Simulation summary

orthorhombic Ge$_2$Te in Cmcm (using the Si$_2$Te cell parameters) was studied in HSE12s, where its density of states N(E) averaged over approximately E$_F$ ± 0.2 eV equals 0.111 states/eV per atom.